Computed values

Crystal  Case  Theory  Remark  Summed infrared intensity of their stretches (before the step, field normal to the surface) [km/mol]
α-cristobalite SiO2(101) with a single-silanol density of 4.9 nm⁻²  those unreacted O-H bonds that were held in place (5 per cell) around the step O-HfCl3* + MeOH → O-HfCl2(OMe)* + HCl (earlier: HfCl4 binds at O-H and loses Cl as HCl), cell area 1.6 nm²  finite-field PBEsol  not checked against measurements; each bond is taken as a local mode  162